DFT results

Formula & Case & Method & Remark & Single stable charge state over the full range of EF in the Si gap [e] \\
\hline
regular Si-Si bond plus S near the SiO₂-on-Si(001) interface & z = 0.2 Å into amorphous SiO₂, with z = 0 at interface 2 & TASK & one site in one model; shallow levels aren't counted; includes a wider rearrangement of the stack & 0.00 \\
Si dangling bond (backed by two Si and one O) with added SH near the interface of HfO2/SiO2 on Si(001) & 0.5 Å deep in Si, interface 4, bottom Si(001)/SiO₂ interface & HISS & one site in one model; shallow levels aren't counted; a lower structure may be missing; its depth differs with its charge & 0.00 \\